DFT results

Formula	Space group	System	Functional	Remark	Result
diamond cubic Si	Fd-3m	Sn on Si's site next to interstitial H, charge +1, Cs symmetry, local vibrational mode: the 2nd highest of 2, a bend or wag of H across its bonds to Si and Sn	r2SCAN	less sure, as it changed much in a smaller cell	harmonic frequency 653 cm⁻¹; ω_harm (²⁸Si → ³⁰Si at one Si 1.52 Å from defect H) 650 cm⁻¹
hydroxylated α-cristobalite SiO2(101) (single silanols, 4.9 OH/nm²)	-	band of the antisymmetric C-H stretch of CH3 bonded to In (4 modes per cell) at the reacting site after the step O-H* + InMe3 → O-InMe2* + CH4, cell area 1.6 nm²	r²SCAN+rVV10	such values missed their lab check in r2SCAN+rVV10; the product may have lower forms	harmonic vibrational frequency (intensity-weighted average) 3130 cm⁻¹; 0→1 transition wavenumber (Morse oscillator estimate) 3003 cm⁻¹; harmonic wavenumber with deuterium substituted for hydrogen 2317 cm⁻¹